compound & symmetry & case & method & remark & result \\
\hline
amorphous In-Ga-Zn oxide (In:Ga:Zn = 3:1:2) & - & In atom (bonded to 5 O at 2.08 to 2.16 Å), defect-free, quenched sample 1 & r²SCAN & such values missed their lab check, which had only other elements; a learned potential made the glass & indium-115 quadrupolar coupling C_Q -220 MHz; EFG asymmetry parameter η 0.49 \\
alpha-aluminium oxide & R-3c & Au$_\text{i}$ center & DD-RSH-CAM & a lower state may be missing; the carriers may be the host's own; a charge may not be stable; a further charge may be stable; the guest may have taken a host atom's site; this method missed its lab check & most positive thermodynamically stable charge state 5 e \\
Si(110) slab with H atoms on the remaining surface sites & - & band of the symmetric Si-Cl stretch of Cl bonded to Si (mixed with the Si-Si stretch of SiH bonded to two Cl and Si; one mode per cell) at the reacting site after the step SiHCl3(g) → SiHCl2* + Cl* (at two bonded surface atoms (bare Si and bare Si)), 1.3 nm² surface cell & GGA-PBEsol & the product may have lower forms & wave number (harmonic) 520 cm-1 \\
CH$_3$N/Ru(10-11) & - & - & optB88-vdW//rev-vdW-DF2 & the same calculation in rev-vdW-DF2 missed its lab check & E$_{form}$ (ref. CH$_4$(g), NH$_3$(g), H$_2$(g)) -0.31 eV \\
a-HfO$_2$ with an OH site density of 6.7 sites/nm² & - & reaction [C6H5S]* + Hf(NMe2)4 → NMe2* + [C6H5S]Hf(NMe2)3 (Hf(NMe2)4 = tetrakis(dimethylamido)hafnium) at a full inhibitor layer of benzenethiol (bound by PhSH + OH* → C6H5S* + H2O; 4.2 per nm²), less one molecule per cell,, surface cell area 1.19 nm² & HSE06-D3(BJ)//r²SCAN+rVV10 & not checked against measurements; from a constrained structure, not a true saddle; one patch of a glass that a learned potential made; the true top may be higher & energy of the transition state with respect to the separated reactants -0.67 eV; E$_a$ from the adsorbed state 0.30 eV \\
a-InGaZnO$_4$ (cooling rate 270 K/ps) & - & Zn atom (neighbours O at 1.98, 2.01, 2.07, 2.23 and 2.28 Å; nearest metal Zn at 2.82 Å; 2.43 Å from the defect) at interstitial H (charge 0; as H on metal; nearest metals Zn at 1.8 Å, Ga at 2.3 Å, Zn at 2.4 Å, Ga at 2.5 Å and Ga at 3.3 Å) & LAK on r²SCAN geometries & a learned potential made the glass; the structure isn't a minimum in HSE06; this form is never the stable one in HSE06 & s-orbital spin population in the atom's PAW sphere -0.002 electrons; p-orbital spin population in the atom's PAW sphere -0.002 electrons; d spin density integrated over the atom's PAW sphere 0.001 electrons \\
β-gallia & - & interstitial Cu diffusion, path: the lowest for long-range travel along one line, charge +2 & r²SCAN & a rival form or path lies close; not checked against measurements & activation volume for migration (positive when the barrier increases with pressure) -1.0 Å^3 \\
Ce-doped t-HfO$_2$ (P42/nmc) at 6.25% of cation sites, with dopants filling successive neighbouring cation planes perpendicular to the polar-phase c axis & - & supercell of Hf$_{30}$Ce$_2$O$_{64}$, σ$_{ij}$ = 0 for all components & r²SCAN & the same calculation in r2SCAN+rVV10 missed its lab check; functionals disagree widely & mean static dielectric constant at fixed strain 123.9; minimum principal value of the static relative permittivity tensor at fixed strain 18.2; middle principal static relative permittivity at fixed strain 169.4; largest principal static relative permittivity ε^S 184.2 \\
pyridine adsorbed on β-Si3N4(0001) with 6.0 F and 6.0 NH per nm² & - & associative (non-dissociative) adsorption at 0.67 nm⁻² & ωB97M-V//r²SCAN+rVV10 & not checked against measurements & E$_{ads}$ (negative for stable adsorption) -0.53 eV \\
elementary step AlH(CH$_3$)$_2$I(ads) + Cu(ads) → AlH(CH$_3$)I(ads) + Cu(CH$_3$)(ads) on θ-CuAl$_2$(001) with Al termination & - & - & harmonic transition-state theory on optB88-vdW//rev-vdW-DF2 & the same calculation in rev-vdW-DF2 missed its lab check on barriers; the saddle is only one stage's, and another may be higher; DFT didn't follow the whole path & log10 of the reverse reaction rate per site in s⁻¹ at unit coverages and 300 °C 6.7 \\
the gas-phase abstraction IrCl3 + SiH3 → IrCl2 + SiH3Cl & - & - & ωB97M-V//ωB97X-D3(BJ) & this method missed its lab check on transition metals' reaction enthalpies; strong spin-orbit coupling is left out & molar reaction enthalpy Δ$_r$H at T = 298 K -238.8 kJ mol⁻¹; Gibbs free energy of reaction at 100 °C and 1 bar -230.3 kJ mol⁻¹; Gibbs free energy of reaction at 200 °C and 1 bar -227.8 kJ mol⁻¹; Gibbs free energy of reaction at 300 °C and 1 bar -225.2 kJ mol⁻¹; Gibbs free energy of reaction at 400 °C and 1 bar -222.6 kJ mol⁻¹ \\
Fe_Ga with an additional H near the a-SiO$_2$/a-InGaZnO$_4$ interface, model 2 & - & within non-crystalline InGaZnO$_4$, 4.1 Å from interface no. 1 & HSE & one site in one model & total spin magnetisation in charge state +1 5 Bohr magnetons; Hirshfeld spin on the main spin-bearing atom, Fe, q = +1 4.18 Bohr magnetons \\
gas-phase oxygen atom transfer reaction CuCl + N$_2$O → CuOCl + N$_2$ & - & - & CCSD(T)//ωB97X-D3(BJ) & the same calculation in ωB97M-V missed its lab check on activation energies; a large T1 diagnostic; its basis overbinds saddles with such heavy atoms, so the barrier is probably too low & TS enthalpy at 298 K vs. separated reactants (triplet path, step 2 of 2) 133.4 kJ mol⁻¹ \\
aqueous cleavage of the B-N bond of B(OH)2-NHBH2 (a cluster model of boron nitride) by HF with H3O⁺ & - & with 3 extra waters treated explicitly, 1 mol L⁻¹ preassembled etchant, via an associative path other than the lowest path identified & r²SCAN-D4/SMD//B3LYP-D4 & this method missed its lab check & free energy of activation ΔG$_{act}$ (25 °C, max. rise from reactants or any prior minimum) 58.7 kJ mol⁻¹ \\
gas-phase DEA reaction SiH$_2$(SH) + e⁻ → SiH(SH) + H⁻ & - & - & ωB97M-V//ωB97X-D3(BJ) & not checked against measurements & thermochemical reaction threshold ΔE(0 K) 1.39 eV \\
initially clean (100) surface of TiN after 1.4 N per nm² have each been replaced by 2 O & - & removal of one surface atom as TiO2(g), 0.71 nm² supercell & RPBE//r²SCAN+rVV10 & not checked against measurements; a rebuilt layer, which a real surface needn't reach; an upper bound & E$_{removal}$ (easiest site found, any ligands from the surface) 6.81 eV \\